We ran r2SCAN+rVV10 on the reaction Si-N + H2S → Si-SH + H-N of one molecule with one Si-N bond in amorphous SiCN:H with a hydrogen content of 39 at.% (simulation cell Si₃₆N₂₂C₂₈H₅₄) (at one 1.81 Å bond picked as typical, with the attacked Si bonded to 1 H, 1 N and 2 C, and the leaving N to 3 Si at angles of 109° and 123° to the bond) (remark: the glass is a bond-switching model; includes a lasting rearrangement of the glass) and found that its zero-point correction ΔE_ZPE for the intact molecule adjacent to the bond before reaction (vs. isolated molecule and pristine glass) is 0.04 eV, its ZPE(TS) − ZPE(free gas) − ZPE(empty glass) is -0.01 eV and its zero-point contribution to the energy of reaction (referenced to the isolated molecule and pristine glass) is 0.17 eV.